DFT-r2SCAN predicts that ScInB (No. 164) has a largest atomic magnetic moment of 0.14 μ_B, a magnetic polarization J of 0.09 T, an absolute spin polarisation at the Fermi level of 6 % and an E(lowest non-FM order) − E(FM) of 5 meV per magnetic atom. DFT-r2SCAN gives CuSc7O12 (R-3) (remark: the magnetic order is undecided) a largest atomic magnetic moment of 1.03 μ_B, a magnetic polarization J of 0.10 T and an E(lowest non-FM order) − E(FM) of 0.0 meV per magnetic atom. DFT-r2SCAN gives LiMoN2 (R3m) (remark: the magnetic order is undecided) a largest atomic magnetic moment of 0.12 μ_B, a magnetic polarization J of 0.09 T, an absolute spin polarisation at the Fermi level of 32 % and an E(lowest non-FM order) − E(FM) of 2 meV per magnetic atom. r2SCAN+U gives V5O12 (P-1) a largest atomic magnetic moment of 0.65 μ_B, a magnetic polarization J of 0.00 T and an E(lowest non-FM order) − E(FM) of -10 meV per magnetic atom. revTPSS predicts that CrTiN2 (No. 141) has a largest atomic magnetic moment of 2.02 μ_B, a magnetic polarization J of 0.68 T, an absolute spin polarisation at the Fermi level of 40 % and an E(lowest non-FM order) − E(FM) of 34 meV per magnetic atom. DFT-r2SCAN predicts that Sc15Co16Ni17 (F-43m) has a largest atomic magnetic moment of 1.77 μ_B, a magnetic polarization J of 0.39 T, an absolute spin polarisation at the Fermi level of 24 % and an E(lowest non-FM order) − E(FM) of 38 meV per magnetic atom. r2SCAN+rVV10 predicts that Bi3Fe5O12 (Ia-3d) has a largest atomic magnetic moment of 3.80 μ_B, a magnetic polarization J of 0.24 T and an E(lowest non-FM order) − E(FM) of -310 meV per magnetic atom. When Bi3Fe5O12 (garnet, Ia-3d) is measured, the saturation magnetisation is 0.12 T (reactive ion beam sputtered film on Gd3ScGa5O12). r2SCAN+U predicts that MgFe5O9 (P-1) has a largest atomic magnetic moment of 3.87 μ_B and an E(lowest non-FM order) − E(FM) of -184 meV per magnetic atom. DFT-r2SCAN predicts that Ba2CuWO6 (No. 139) has a largest atomic magnetic moment of 0.68 μ_B, a magnetic polarization J of 0.00 T and an E(lowest non-FM order) − E(FM) of -33 meV per magnetic atom. r2SCAN+rVV10 predicts that Ca3ThN3 (No. 221) (remark: the magnetic order is undecided) has a largest atomic magnetic moment of 0.05 μ_B, a magnetic polarization J of 0.09 T and an absolute spin polarisation at the Fermi level of 46 %. DFT-r2SCAN predicts that Yb2CrO6 (C2/c) (remark: the magnetic order is undecided) has a largest atomic magnetic moment of 0.91 μ_B, a magnetic polarization J of 0.22 T and an E(lowest non-FM order) − E(FM) of 0.0 meV per magnetic atom. DFT-r2SCAN gives Pb8Zr7TcO24 (R3) (remark: the magnetic order is undecided) a largest atomic magnetic moment of 1.69 μ_B and a magnetic polarization J of 0.06 T. DFT-r2SCAN gives Sc5As2 (No. 63) (remark: the magnetic order is undecided) a largest atomic magnetic moment of 0.26 μ_B, a magnetic polarization J of 0.00 T, an absolute spin polarisation at the Fermi level of 3 % and an E(lowest non-FM order) − E(FM) of 1 meV per magnetic atom. r2SCAN+rVV10 gives La2InO2 (No. 139) a largest atomic magnetic moment of 0.64 μ_B, a magnetic polarization J of 0.00 T and an E(lowest non-FM order) − E(FM) of -31 meV per magnetic atom. DFT-r2SCAN gives Ti8Ru13Ge7 (No. 1) a largest atomic magnetic moment of 1.08 μ_B, a magnetic polarization J of 0.00 T, an absolute spin polarisation at the Fermi level of 0.00 % and an E(lowest non-FM order) − E(FM) of -5 meV per magnetic atom. DFT-r2SCAN gives Cu3S2 (R32) a largest atomic magnetic moment of 0.17 μ_B, a magnetic polarization J of 0.13 T, an absolute spin polarisation at the Fermi level of 44 % and an E(lowest non-FM order) − E(FM) of 9 meV per magnetic atom.